crystal  system  method  remark  thermochemical reaction threshold ΔE(0 K) [eV]
gas-phase electron-impact dissociative ionization Mg(NH2) + e⁻ → NH2⁺ + Mg + 2e⁻  -  B2GP-PLYP-D3(BJ)//ωB97X-D3(BJ)  not checked against measurements  13.02
gas-phase dissociative electron attachment e⁻ + InH2(OMe) → InH(OMe)⁻ + H  -  r2SCAN-D4//ωB97X-D3(BJ)  not checked against measurements  1.07
gas-phase reaction e + Al(O2CH)3 → Al(O2CH)2 + O2CH⁺ + 2e with rearrangement of the cation  -  B2GP-PLYP-D3(BJ)//ωB97X-D3(BJ)  not checked against measurements  13.48
electron-induced heterolytic cleavage InHBr → InBr⁺ + H⁻ in the gas phase  -  ωB97M-V//ωB97X-D3(BJ)  not checked against measurements  9.29
gas-phase dissociative ionization e⁻ + Pt(CO)2(NCMe) → Pt(CO)2⁺ + MeCN + 2 e⁻  NCMe: acetonitrile  ωB97M-V//ωB97X-D3(BJ)  not checked against measurements; far from the other functionals  9.07
gas-phase dissociative electron attachment e⁻ + AlMe(OH)2 → Al(OH)2 + CH3⁻  -  ωB97M-V//ωB97X-D3(BJ)  not checked against measurements  3.65
the gas-phase ion-pair formation e⁻ + ScCl2 → ScCl⁺ + Cl⁻ + e⁻  -  CCSD(T)//ωB97X-D3(BJ)  not checked against measurements  7.97
the gas-phase ion-pair formation e⁻ + In(NMe2) → In⁺ + NMe2⁻ + e⁻  -  PBE0-D3(BJ)//ωB97X-D3(BJ)  not checked against measurements  7.78
the gas-phase dissociative ionization e⁻ + ZnCl(OAc) → Zn(OAc)⁺ + Cl + 2 e⁻  -  PBE0-D3(BJ)//ωB97X-D3(BJ)  not checked against measurements  12.37
gas-phase negative ion formation via e⁻ + GaClBr2 → GaClBr + Br⁻  -  PBE0-D3(BJ)//ωB97X-D3(BJ)  not checked against measurements  0.22
gas-phase dissociative ionization e⁻ + InH3(SMe2) → InH2(SMe2) + H⁺ + 2 e⁻  -  r2SCAN-D4//ωB97X-D3(BJ)  not checked against measurements  16.62
gas-phase negative ion formation via e⁻ + TaHF → TaH + F⁻  -  PBE0-D3(BJ)//ωB97X-D3(BJ)  not checked against measurements; includes a large, rough spin-orbit shift; a ground state's spin is unsure  3.26
gas-phase electron-impact dissociative ionization Ge(NCO)4 + e⁻ → NCO⁺ + Ge(NCO)3 + 2e⁻  -  r2SCAN-D4//ωB97X-D3(BJ)  not checked against measurements  15.59
the gas-phase dissociative electron attachment e⁻ + MoCl4(PMe3) → MoCl3(PMe3) + Cl⁻  -  ωB97M-V//ωB97X-D3(BJ)  not checked against measurements; a ground state's spin is unsure  -0.29
gas-phase SnH2(OH)⁺ production via e⁻ + SnH2(OH)2 → SnH2(OH)⁺ + OH + 2e⁻  -  ωB97M-V//ωB97X-D3(BJ)  not checked against measurements  11.38
gas-phase dissociative electron attachment e⁻ + TeMe(vinyl) → TeMe⁻ + C2H3  -  CCSD(T)//ωB97X-D3(BJ)  not checked against measurements  0.95
the gas-phase dissociative electron attachment e⁻ + AlMe2(SH) → AlMe(SH) + CH3⁻  -  r2SCAN-D4//ωB97X-D3(BJ)  not checked against measurements  3.36
electron-induced heterolytic cleavage BH(NH2) → B(NH2)⁺ + H⁻ in the gas phase  -  PBE0-D3(BJ)//ωB97X-D3(BJ)  not checked against measurements  11.34
gas-phase dissociative electron attachment e⁻ + SiH3CH2SiH2Me → SiH3CH2SiH2 + CH3⁻  parent molecule: 1,3-disilabutane  r2SCAN-D4//ωB97X-D3(BJ)  not checked against measurements  3.61
gas-phase dissociative electron attachment e⁻ + Fe(CO)4(CNMe) → Fe(CO)3(CNMe)⁻ + CO  CNMe: methyl isocyanide  B2GP-PLYP-D3(BJ)//ωB97X-D3(BJ)  not checked against measurements; the double hybrid and the other functionals disagree; spin-contaminated  2.19
gas-phase dissociative electron attachment e⁻ + GeH2(tBu) → GeH2⁻ + tBu  -  B2GP-PLYP-D3(BJ)//ωB97X-D3(BJ)  not checked against measurements  0.84
the gas-phase dissociative electron attachment e⁻ + CuCl(OH) → CuCl + OH⁻  -  PBE0-D3(BJ)//ωB97X-D3(BJ)  not checked against measurements; the double hybrid and the other functionals disagree  1.01
dissociative electron attachment to gas-phase MoH2F4 yielding MoHF4⁻ + H  -  PBE0-D3(BJ)//ωB97X-D3(BJ)  not checked against measurements  -1.59
dissociative electron ionisation of an isolated SO2F2 molecule giving neutral SO2F, F⁺ and 2 outgoing electrons  -  CCSD(T)//ωB97X-D3(BJ)  not checked against measurements  21.87